DFT results

compound, system, method, result
"SiMe3(NHSiMe3) adsorbed on Ru(0001), with a quarter layer of O in hcp hollows (2×2)", "adsorbed without dissociation, 0.99/nm²", r²SCAN+rVV10, net Bader charge of the adsorbate 0.13 e; adsorption-induced work function change -1.00 eV
CCHCHCCCO on Mo(111), -, rev-vdW-DF2, net Bader charge of the adsorbate -3.05 e; ΔΦ upon adsorption (1 adsorbate per 1.2 nm²) 0.13 eV; highest harmonic vibrational frequency of the adsorbate 2990 1/cm